Relaxed structures from a DFT study of a free-standing (111) film of 4 cation layers cut from polar orthorhombic (Pca21) Hf0.5Zr0.5O2; polar axis c, Hf and Zr in alternate planes, with 4 H2O taken up on each face and 1 × (H⁺ taken off on the positive face and H⁺ added on the negative face) per 45 Å² cell

They can include metastable forms, forms that only their symmetry keeps from distorting, and reference structures, such as a clean host or a free molecule. Many lattices were held, and may come from another functional. Learned potentials proposed many of the starting structures, and made any amorphous part.

A film (16 H, 8 Hf, 40 O and 8 Zr atoms), relaxed in r2SCAN+rVV10:
72
Lattice="7.1419 0 0 3.5415 6.3552 0 0 0 30.1" pbc="T T F"
H 3.824 3.802 6.986
O 3.141 4.42 7.271
H 2.315 3.854 7.438
H 5.668 2.597 7.635
O 5.819 1.662 7.833
H 7.519 2.78 7.774
H 5.659 5.326 7.828
H 8.705 5.882 7.877
H 7.279 0.817 8.119
O 8.257 3.196 8.243
O 5.721 4.519 8.353
O 0.83 0.379 8.68
O 8.728 5.749 8.832
O 3.682 2.653 9.225
Zr 3.603 4.785 9.553
Hf 5.242 1.37 9.836
Zr 1.874 1.849 9.818
Hf 7.159 4.544 9.931
O 6.801 2.593 10.295
O 3.383 0.282 10.362
O 9.107 3.815 10.644
O 5.091 4.709 10.849
O 9.932 6.352 10.967
O 1.607 1.437 11.823
O 4.527 2.093 11.772
O 7.256 4.658 12.121
Zr 3.462 0.444 12.56
Zr 5.375 3.692 12.691
Hf 7.165 0.231 12.834
Hf 8.817 3.369 12.785
O 3.33 4.509 12.994
O 6.957 2.284 13.381
O 5.434 5.774 13.547
O 5.173 0.201 13.638
O 2.831 2.029 13.948
O 8.143 4.065 14.689
O 5.17 3.44 14.79
O 7.248 0.298 15.084
Zr 7.03 2.452 15.539
Zr 8.917 5.719 15.576
Hf 5.212 5.377 15.716
O 3.361 0.138 15.815
Hf 3.578 2.244 15.799
O 3.338 4.297 16.268
O 5.423 1.409 16.47
O 1.616 2.163 16.602
O 6.38 4.063 16.925
O 8.71 5.442 17.689
O 4.524 6.082 17.655
O 3.737 2.374 18.082
Zr 3.368 4.455 18.382
Hf 5.184 0.967 18.611
Zr 1.789 1.405 18.614
O 6.82 2.167 18.767
Hf 7.125 4.299 18.779
O 3.312 0.03 19.143
O 8.928 3.45 19.253
O 5.105 4.281 19.738
O 9.836 5.922 19.87
H 5.119 5.079 20.285
H 6.98 0.056 20.374
H 4.923 2.797 20.619
O 1.263 1.012 20.698
O 4.949 1.816 20.683
H 7.841 1.741 20.99
H 8.482 4.612 21.022
O 7.526 4.469 21.127
H 4.271 1.458 21.303
H 2.333 0.727 21.629
H 7.199 5.294 21.56
O 3.181 0.479 22.188
H 2.969 0.613 23.114

A film (16 H, 8 Hf, 40 O and 8 Zr atoms), relaxed in r2SCAN+rVV10:
72
Lattice="7.1419 0 0 3.5415 6.3552 0 0 0 30.2" pbc="T T F"
H 3.846 3.992 6.986
H 5.341 1.567 7.2
O 3.104 4.482 7.355
H 2.341 3.83 7.524
O 5.933 1.813 7.915
H 7.527 2.78 7.853
H 8.687 5.723 7.974
H 5.733 3.586 8.14
H 7.292 0.775 8.223
O 8.266 3.204 8.323
O 5.691 4.483 8.533
O 0.805 0.381 8.847
O 8.709 5.771 8.935
O 3.689 2.638 9.287
Zr 3.629 4.793 9.654
Zr 1.878 1.855 9.919
Hf 5.255 1.392 9.953
Hf 7.154 4.567 10.033
O 6.819 2.591 10.389
O 3.393 0.294 10.478
O 9.121 3.813 10.741
O 5.077 4.753 10.99
O 6.357 0.003 11.086
O 1.609 1.438 11.927
O 4.534 2.11 11.858
O 7.258 4.657 12.224
Zr 3.466 0.449 12.662
Zr 5.376 3.703 12.806
Hf 7.168 0.234 12.937
Hf 8.819 3.373 12.884
O 3.329 4.517 13.112
O 6.96 2.289 13.485
O 5.173 0.216 13.744
O 5.444 5.781 13.659
O 2.843 2.037 14.047
O 8.146 4.071 14.791
O 5.176 3.448 14.898
O 7.252 0.305 15.187
Zr 7.035 2.459 15.643
Zr 8.921 5.725 15.677
Hf 5.216 5.387 15.822
O 3.366 0.147 15.923
Hf 3.583 2.251 15.902
O 3.343 4.304 16.372
O 5.428 1.417 16.573
O 1.621 2.17 16.704
O 6.385 4.072 17.029
O 8.715 5.45 17.791
O 4.528 6.09 17.759
O 3.742 2.383 18.185
Zr 3.372 4.463 18.486
Hf 5.189 0.975 18.713
Zr 1.794 1.414 18.717
O 6.825 2.175 18.869
Hf 7.13 4.307 18.882
O 3.317 0.038 19.246
O 8.933 3.458 19.356
O 5.11 4.289 19.84
O 9.84 5.93 19.973
H 5.124 5.088 20.388
H 6.984 0.064 20.476
H 4.93 2.806 20.72
O 1.267 1.021 20.801
O 4.956 1.825 20.784
H 7.846 1.75 21.093
H 8.488 4.623 21.123
O 7.533 4.479 21.229
H 4.278 1.467 21.403
H 2.339 0.736 21.73
H 7.205 5.304 21.661
O 3.187 0.489 22.288
H 2.977 0.625 23.214
